First-principles data

Q: What does MACE-MPA-0+D3(BJ) (machine-learned potential) give for Cs3Au2Cl in Immm?
A: The G_VRH is 4.68 GPa, the modulus of elasticity (Hill average) is 12.45 GPa, the Poisson's ratio (Voigt–Reuss–Hill average) is 0.328, the longitudinal acoustic velocity (polycrystalline average) is 1.877 km s⁻¹, the polycrystalline shear wave velocity is 0.949 km s⁻¹ and the Debye temperature from elastic constants is 89.67 K.

Task: estimate the r2SCAN result for Cu2CdGeSeTe3 in Cm.
Answer: ΔHf -0.3 eV atom⁻¹

Q: What does r2SCAN give for HfZrO4 in Cmmm (at 9 GPa)?
A: The V/N is 12 Å³ per atom.

Q: What does PBEsol give for wurtzite CdSe (+3.38% shear strain between [1-100] and [0001]) (remark: without LO-TO splitting)?
A: The top zone-centre optical mode is 184 cm-1.